{"formula": "MgAl2Ge2", "sg": "P-3m1", "xc": "r²SCAN+rVV10", "density [g/cm³]": 3.81, "energy above competing phases [meV/atom]": -26, "cohesive energy [eV/atom]": 3.62, "states at Fermi level [per eV per atom]": 0.10}
{"formula": "MgMn(CN2)2", "sg": "R-3m", "case": "temperature: 300", "xc": "r²SCAN", "share of the heat-carrying phonons' scattering that is by four-phonon collisions at 300 K by the Boltzmann equation in r2SCAN [%]": 28.0, "free path beyond which half of the heat is carried at 300 K by the Boltzmann equation in r2SCAN [nm]": 17.0}
{"formula": "Ba4SrLa3Zn3TaO15", "sg": "P63mc", "xc": "r²SCAN", "net magnetic moment [μB per atom]": 0.00}
{"formula": "InGe2Te", "sg": "P-3m1", "xc": "r²SCAN with spin-orbit coupling", "inversion energy by r2SCAN (negative if inverted) [eV]": 0.22}
{"formula": "Hg3Te2I2", "sg": "Cmm2", "case": "(1 3 1) surface", "xc": "r²SCAN+rVV10", "surface energy [J/m²]": 0.31}
{"formula": "ScMo2C3", "sg": "P63/mmc", "case": "spin-orbit: if heavy", "xc": "isotropic Eliashberg theory in r²SCAN", "superconducting temperature by isotropic Eliashberg theory [K]": 8.3}
{"formula": "LiRu7N", "sg": "Imm2", "case": "no spin", "xc": "r²SCAN", "formation energy [eV per atom]": -0.07}
{"formula": "La3ThP4", "sg": "Pm-3m", "xc": "r²SCAN", "net magnetic moment [μB per atom]": 0.00}
{"formula": "BiNF", "sg": "R3m", "xc": "r²SCAN+rVV10, from the Fermi surface", "mean plasma frequency [eV]": 1.81}
{"formula": "MgSn2Sb2", "sg": "Cmc21", "xc": "Eliashberg theory (on r²SCAN's linear response, with PBEsol's spin-orbit correction)", "Sommerfeld coefficient γ in r2SCAN, with any correction for spin-orbit coupling [mJ/(mol K²)]": 3.45, "superconducting temperature by anisotropic Eliashberg theory in r2SCAN, with any correction for spin-orbit coupling [K]": 1.1, "electron-phonon coupling λ": 0.62, "superconducting temperature by isotropic Eliashberg theory in r2SCAN, with any correction for spin-orbit coupling [K]": 1.1, "London penetration depth without defects in r2SCAN, with any correction for spin-orbit coupling [nm]": 139, "coherence length without defects in r2SCAN, with any correction for spin-orbit coupling [nm]": 354}
{"formula": "Ge2AsSe2", "sg": "R-3m", "xc": "r²SCAN+rVV10", "density [g/cm³]": 5.39, "cohesive energy [eV/atom]": 3.46, "states at Fermi level [per eV per atom]": 0.067, "experiment": "Ge2AsSe2 (amorphous): density = 4.59 g/cm³"}
{"formula": "NiSc6N4", "sg": "I4/mmm", "xc": "r²SCAN", "theoretical band gap [eV]": 0.00}
{"formula": "Sc2BeSi3", "sg": "P6/mmm", "xc": "r²SCAN", "density [g/cm³]": 3.24, "energy above competing phases [meV/atom]": 42, "cohesive energy [eV/atom]": 4.88, "states at Fermi level [per eV per atom]": 0.18}
{"formula": "SrY2H4O2", "sg": "I4/mmm", "xc": "r²SCAN", "density-of-states mass of the electrons [mₑ]": 2.26, "density-of-states mass of the holes [mₑ]": 0.43, "electrons' least distance to the next band, among the states near their edge [eV]": 1.19, "electron mass in the lightest direction [mₑ]": 0.67, "distance from the electrons' edge to the other spin's [eV]": 0.00, "electrons' distance to the next band at their edge [eV]": 1.19}
{"formula": "ilmenite-type NiMnO3", "case": "temperature: 300", "xc": "Boltzmann equation in r²SCAN+U", "mean width of the phonons, as a share of their frequency, at 300 K by the Boltzmann equation in r2SCAN+U [%]": 0.80, "share of the lattice thermal conductivity that is tunnelling between modes at 300 K by the Boltzmann equation in r2SCAN+U [%]": 1.00}
{"formula": "KTiO(NO3)3", "sg": "P21", "xc": "HSE06", "theoretical least direct gap [eV]": 4.22}
{"formula": "NiTe2", "sg": "Pnma", "xc": "GGA-PBEsol", "formation energy [eV per atom]": -0.24, "experiment": "NiTe2 (P-3m1): formation enthalpy = -21 kcal/mol (298 K)"}
{"formula": "PbSnGe2Te4", "sg": "R3m", "case": "temperature: 300", "xc": "Boltzmann equation in PET-MAD, on a structure that the potential relaxed and DFT didn't", "share of the lattice thermal conductivity that is tunnelling between modes at 300 K by the Boltzmann equation in a learned potential [%]": 22.40, "share of the heat-carrying phonons' scattering that is by four-phonon collisions at 300 K by the Boltzmann equation in a learned potential [%]": 17.2, "free path beyond which half of the heat is carried at 300 K by the Boltzmann equation in a learned potential [nm]": 5.5, "lattice thermal conductivity along a at 300 K by the Boltzmann equation in a learned potential [W/(m K)]": 1.21, "lattice thermal conductivity along b at 300 K by the Boltzmann equation in a learned potential [W/(m K)]": 1.21, "lattice thermal conductivity along c at 300 K by the Boltzmann equation in a learned potential [W/(m K)]": 0.70}
{"formula": "ordered In1.25Ga0.75Te5", "sg": "I-4", "xc": "r²SCAN+rVV10", "theoretical Kane energy of the transition across the least direct gap [eV]": 1.19}
{"formula": "BaAu2", "sg": "P6/mmm", "case": "spin-orbit: if heavy", "xc": "the Boltzmann equation for a metal (on r²SCAN's electron-phonon coupling, with PBEsol's spin-orbit correction)", "phonon-limited resistivity at 300 K [μΩ cm]": 20.10, "phonon-limited resistivity at 300 K along the best direction in r2SCAN, with any correction for spin-orbit coupling [μΩ cm]": 16.73, "ratio of the highest to the lowest resistivity by direction in r2SCAN, with any correction for spin-orbit coupling": 2.01, "mean free path of electrons at 300 K in r2SCAN, with any correction for spin-orbit coupling [nm]": 12.4, "Drude lifetime of the electrons at 300 K in r2SCAN, with any correction for spin-orbit coupling [fs]": 14.4, "resistivity at 300 K of a square wire 8 nm wide in r2SCAN, with any correction for spin-orbit coupling [μΩ cm]": 34.1}
{"formula": "Bi9Te", "sg": "R3m", "xc": "r²SCAN+rVV10", "formation energy [eV per atom]": 0.01}
{"formula": "rhombohedral CaC6", "xc": "r²SCAN", "net magnetic moment [μB per atom]": 0.00}
{"formula": "Ga3AsS3", "sg": "R3m", "xc": "r²SCANh", "net magnetic moment [μB per atom]": 0.00}
{"formula": "Si3F10", "sg": "P1", "xc": "r²SCAN with independent particles and HSE06's gap, at 589 nm", "birefringence at 589 nm, if that lies below the direct gap": 0.233, "refractive index at 589 nm, if that lies below the direct gap": 1.37}
{"formula": "Rb3Zn4As4Br", "sg": "P4/mmm", "case": "(0 0 1) surface", "xc": "r²SCAN", "work function [eV]": 1.85}
{"formula": "TlBiS4", "sg": "Ibca", "case": "temperature: 900, bands: hse06, doping: 19", "xc": "Boltzmann transport at a constant relaxation time (r²SCAN's bands fitted to HSE06's, with spin-orbit coupling)", "Seebeck coefficient with 10¹⁹ holes per cm³ at 900 K from the bands alone [μV/K]": 265, "conductivity mass with 10¹⁹ holes per cm³ at 900 K [mₑ]": 0.28, "complexity factor with 10¹⁹ holes per cm³ at 900 K": 1.0, "peak power factor with holes at 900 K for 10 fs [μW/(cm K²)]": 28.6, "peak power factor with holes at 900 K for 10 fs along the best axis [μW/(cm K²)]": 47.6, "ratio of the best axis's peak power factor with holes at 900 K to the worst axis's at that doping": 12.2}
{"formula": "CaAuSi3", "sg": "I4mm", "xc": "r²SCAN", "bulk modulus [GPa]": 95}
{"formula": "YAg3S2Cl2", "sg": "R-3m", "xc": "r²SCAN", "net magnetic moment [μB per atom]": 0.00}
{"formula": "La4Mg2P3S2", "sg": "P-3m1", "xc": "r²SCAN+rVV10, for the best-conducting or the mean polarisation", "energy of the lowest plasmon for the best-conducting or the mean polarisation [eV]": 1.63}
{"formula": "PdIBr", "sg": "R-3", "xc": "r²SCAN", "net magnetic moment [μB per atom]": 0.00}
{"formula": "Zn3Si2O7", "sg": "P21", "case": "temperature: 300", "xc": "Boltzmann equation in PET-MAD, on a structure that the potential relaxed and DFT didn't", "share of the lattice thermal conductivity that is tunnelling between modes at 300 K by the Boltzmann equation in a learned potential [%]": 4.00, "share of the heat-carrying phonons' scattering that is by four-phonon collisions at 300 K by the Boltzmann equation in a learned potential [%]": 9.0, "free path beyond which half of the heat is carried at 300 K by the Boltzmann equation in a learned potential [nm]": 56.3, "lattice thermal conductivity along a at 300 K by the Boltzmann equation in a learned potential [W/(m K)]": 6.34, "lattice thermal conductivity along b at 300 K by the Boltzmann equation in a learned potential [W/(m K)]": 8.10, "lattice thermal conductivity along c at 300 K by the Boltzmann equation in a learned potential [W/(m K)]": 5.43}
{"formula": "(OF2)(SF6)", "sg": "P1", "case": "element: O, hole: whole", "xc": "r²SCAN, with a whole hole", "first inflection of the O K edge with a whole hole [eV]": 533.9, "first peak of the O K edge with a whole hole [eV]": 534.3, "cross-section at the first peak of the O K edge with a whole hole [Mb]": 11.769, "tallest peak of the O K edge with a whole hole [eV]": 534.3}